First-principles data

SevenNet-0 (machine-learned potential) predicts that TiVO4 (Pmc21) has a B0 of 69 GPa. PET-MAD-S 1.6 (machine-learned potential) predicts that KCsH2Cl4 (I422) has a B0 of 15 GPa. DFT-r2SCAN gives Heusler GaNi2Ti a B0 of 184 GPa. DFT-HSE06 gives B19 WIr (Pmma) a B0 of 375 GPa. DFT-r2SCAN predicts that Zn2Si2As3Sb (C2) has a B0 of 71 GPa. PET-OMat-S (machine-learned potential) predicts that MoCrHf2N2 (Amm2) has a B0 of 211 GPa. optPBE-vdW gives OsLaSbO6 (P312) a B0 of 126 GPa. DFT-PBEsol predicts that Hg2Zn3STe4 (R3m) has a B0 of 48 GPa. EAM (force field) predicts that Au3Cu2 (R-3m) has a B0 of 155 GPa. MEAM (force field) predicts that Fe8Co2Mn (C2/m) has a B0 of 181 GPa. PET-OMat-S (machine-learned potential) predicts that Zn4Cu4ScYSr2 (C2/m) has a B0 of 51 GPa. MACE-MPA-0 (machine-learned potential) predicts that AlFe4VSi2 (R-3m) (R-3m configuration, 50% heteroatomic pairs) has a B0 of 261 GPa. EAM (force field) predicts that Cu7Co (Fm-3m) (remark: not the ground state) has a B0 of 135 GPa. rigid-ion Morse (force field) predicts that Sn3SiO8 (C222) has a B0 of 185 GPa. PET-OMat-S (machine-learned potential) predicts that GaCaSbS (R3m) has a B0 of 39 GPa. DFT-PBEsol predicts that TiMn4In (F-43m) has a B0 of 205 GPa. MACE-MPA-0 (machine-learned potential) predicts that Ge5Si5C4 (R3m) has a B0 of 103 GPa. DFT-r2SCAN predicts that GaIn3P3Sb (Amm2) has a B0 of 64 GPa. DFT-HSE06 predicts that Ni2Ir2GeSi (P4mm) has a B0 of 250 GPa. PET-MAD-S 1.6 (machine-learned potential) gives AlWTi2 (P4/mmm) a B0 of 140 GPa. DFT-PBEsol predicts that GaTlF6 (R-3) has a B0 of 29 GPa. DFT-r2SCAN gives ZnNaRb2F6 (Fm-3m) a B0 of 48 GPa. MACE-MPA-0 (machine-learned potential) predicts that Cu3Pt2Mo3 (R32) has a B0 of 240 GPa. DFT-PBEsol gives Au6InSb (I4/mmm) a B0 of 129 GPa.